First-principles data

- HfV2SSe5 (P3m1): PBEsol+DMFT maximum long-time d-shell magnetic moment in the paramagnetic phase 0.830 Bohr magnetons, maximum equal-time d-shell moment 1.966 Bohr magnetons, mass enhancement factor 1.779
- MnNi3Ga2 (No. 164), +1.5% isotropic strain within the (0001) plane: PBEsol+DMFT maximum long-time d-shell magnetic moment in the paramagnetic phase 3.554 Bohr magnetons, maximum equal-time d-shell moment 3.704 Bohr magnetons
- Hf4RuAl (I422): PBEsol+DMFT maximum long-time d-shell magnetic moment in the paramagnetic phase 0.055 Bohr magnetons, maximum equal-time d-shell moment 1.478 Bohr magnetons, mass enhancement factor 1.020
- CrC (No. 225): PBEsol+DMFT maximum long-time d-shell magnetic moment in the paramagnetic phase 0.724 Bohr magnetons, maximum equal-time d-shell moment 2.027 Bohr magnetons, mass enhancement factor 1.757
- ReMo3Se8 (No. 187): PBEsol+DMFT maximum long-time d-shell magnetic moment in the paramagnetic phase 0.034 Bohr magnetons, maximum equal-time d-shell moment 1.757 Bohr magnetons, mass enhancement factor 1.007
- PdPtAg2 (No. 22): PBEsol+DMFT maximum long-time d-shell magnetic moment in the paramagnetic phase 0.037 Bohr magnetons, maximum equal-time d-shell moment 0.660 Bohr magnetons, mass enhancement factor 1.025
- MoCu3 (No. 225): PBEsol+DMFT maximum long-time d-shell magnetic moment in the paramagnetic phase 0.458 Bohr magnetons, maximum equal-time d-shell moment 1.918 Bohr magnetons, mass enhancement factor 1.271
- MnSi2 (No. 181), constrained to the VSi2 lattice: PBEsol+DMFT maximum long-time d-shell magnetic moment in the paramagnetic phase 0.874 Bohr magnetons, maximum equal-time d-shell moment 2.056 Bohr magnetons, mass enhancement factor 2.016